First-principles data

We ran DFT (r2SCAN) on a Cd substitutional on Si (Cd_Si) in β-Si3N4 (in its lowest form at each charge) (remark: not checked against measurements) and found that its trace of the relaxation volume tensor for q = -1, EF at the VBM is 15.7 Å3 and its trace of the relaxation volume tensor for q = -1, EF at the CBM is 13.4 Å3.

When the gas-phase dissociative electron attachment e⁻ + SiF3(Me-amd) → SiF3 + Me-amd⁻ (Me-amd: N,N'-dimethylacetamidinato) is calculated with PBE0-D3(BJ)//ωB97X-D3(BJ) (remark: not checked against measurements), the thermodynamic energy threshold E_thr at 0 K is 3.00 eV.

We ran LAK + Boltzmann transport with a constant relaxation time on YAuIn (No. 189) (r2SCAN structure) (remark: the same calculation in r2SCAN missed its lab check on Hall coefficients for a constant mean free path; so anisotropic that a polycrystal's value can lie far from the mean) and found that its initial slope dρ_H/dB of the ordinary Hall resistivity for B ∥ a at 295 K (negative if electron-like) is 3.52 ×10⁻¹⁰ m³/C, its ordinary Hall resistivity per unit field ρH/B at 295 K for weak B along c (negative for electron-like conduction) is 80.3 ×10⁻¹⁰ m³/C and its directional mean of the ordinary Hall coefficient for ωcτ ≪ 1 at 295 K (RH < 0 for electrons) is 29.1 ×10⁻¹⁰ m³/C.

When a surface Mo atom (bonded to O and 10 Mo, and to O and C of the adsorbate; 1.2 Å below the adsorbate-free surface's top heavy atom; one of 2 alike) beside intact adsorbed RuCpEt(CO)2 on 0.5 ML O(3-fold hollow)/Mo(110)-(2×1) (coverage 0.89 per nm²) is calculated with r2SCAN on r2SCAN+rVV10 geometries, the initial-state Bader charge of Mo (no core hole) is 0.59 e, the Mo Bader charge (core-hole state, incl. hole charge) is 0.13 e and the difference between the highest and lowest initial-state Mo 3d5/2 shifts of like atoms is 0.09 eV.

We ran r2SCAN+rVV10 on CH4 adsorbed on the clean Ti(0001) surface (coverage 0.84 per nm², intact) (remark: the slab's magnetism is unchecked; the slab's magnetism is probably much exaggerated) and found that its deformation energy of the substrate is 0.00 eV, its E_def(adsorbate) is 0.00 eV, its interaction energy of the strained adsorbate and surface in the distortion/interaction analysis is -0.13 eV, its Ec^nl contribution to E_ads is -0.09 eV, its change in vibrational zero-point energy (ZPE) due to adsorption is 0.00 eV and its highest harmonic wavenumber of the adsorbate is 3147 cm-1.

We ran transition-state theory on rev-vdW-DF2//r2SCAN+rVV10 on the reaction H* + H* → H2(g) (recombinative desorption) at neighbouring atoms of two dimers in one row (Ge-H and Ge-H) on otherwise bare Ge(001)-2×1 with one Sb atom paired with the first atom in its dimer (2.56 nm² cell) (remark: r2SCAN+rVV10 missed its lab check on barriers) and found that its base-10 logarithm of the barrier-crossing rate constant in s⁻¹ at 300 °C is 2.3, its base-10 logarithm of the barrier-crossing rate constant in s⁻¹ at 400 °C is 3.9 and its base-10 logarithm of the barrier-crossing rate constant in s⁻¹ at 500 °C is 5.2.

When an unsupported 8-cation-layer (101) slab cleaved from ferroelectric o-ZrO2 (Pca21) (polar axis c, with 5 H2O taken up on each face per 37 Å² cell) is calculated with r2SCAN+rVV10 (remark: not checked against measurements; includes the effect of the field from its faces' net charge; it may have no barrier to the lower form; only metastable), the surface excess stress per side of the slab, parallel to the 5.06 Å cell axis (negative if compressive) is -1.92 N/m, the excess stress per surface transverse to the 5.06 Å cell edge (positive values tensile) is -0.82 N/m and the absolute excess shear stress per surface along the 5.06 Å lattice vector is 0.37 N/m.

We ran DFT (r2SCAN) on a free-standing 1.29 nm thick (100) film of NiAl (Pm-3m) (9 atomic layers, both faces Al-terminated, with 6.1 F atoms/nm² adsorbed in an ordered layer on the top face, 300 K, current along [010]) (remark: not checked against measurements) and found that its G_ball/W (ΔEF = -0.2 eV) is 15.4 G₀/nm, its G_ball/W (ΔEF = -0.1 eV) is 15.1 G₀/nm, its G_ball/W (ΔEF = +0.1 eV) is 15.3 G₀/nm and its G_ball/W (ΔEF = +0.2 eV) is 14.0 G₀/nm.